First-principles data

At the DD-r2SCANH with spin-orbit coupling level, orthorhombic Ag2GaLaS4 (I222, no. 23) shows an energy by which the lowest direct gap exceeds the band gap with the DD-r2SCANH functional of 0.22 eV. According to HSE06, trigonal Be15CaSe16 (P-3m1, no. 164) has a theoretical bandgap energy of 2.05 eV. According to r²SCAN, orthorhombic GeOs2Si2 (Pbcn, no. 60) has a bulk modulus K of 226 GPa. According to r²SCAN, the (01-13) face of trigonal La2O9Ti3 (P-3c1, no. 165) has a surface formation energy of 1.13 J m-2. At the HSE06 level, tetragonal Ac2GaRbSe5 (I4/mcm, no. 140) shows an enthalpy of formation of -1.72 eV per atom. At the r²SCAN level, half-Heusler GePtTi (F-43m, no. 216) shows a density of 9.97 g/cm³, an energy relative to the most stable decomposition products of -234 meV/atom and an E_coh per atom of 5.71 eV per atom. At the r²SCAN level, hexagonal CaPd6Rh (P6_3/mmc, no. 194) shows a largest site-resolved magnetic moment of 1.01 Bohr magnetons, a saturation magnetic polarisation J_s of 0.21 T, an abs((N_↑ − N_↓)/(N_↑ + N_↓)) at E_F of 48 % and an energy gain of the FM state over the most stable alternative spin configuration of 42 meV per magnetic atom. At the r²SCAN level, the (11-1) face of monoclinic Cd2GeHgS6Sr (Cc, no. 9) shows a surface formation energy of 0.39 J m-2.